When Sn on Hf's site next to a vacancy of Hf in monoclinic HfO2 (P21/c) is calculated with hybrid DFT (HSE06) (remark: Sn_Hf–v_Hf(-4) may not be converged; Sn_Hf–v_Hf can rearrange into a lower defect), the metastable transition level (3-/4-) above E_v is 1.99 eV, the metastable transition level (3-/4-) below E_c is 3.70 eV, the metastable transition level (4-/5-) above E_v is 5.20 eV and the metastable transition level (4-/5-) below E_c is 0.48 eV.

When F on N's site next to interstitial H in wurtzite GaN (P63mc) is calculated with DFT (r2SCAN), the metastable triple donor level (3+/2+) above E_v is 1.54 eV.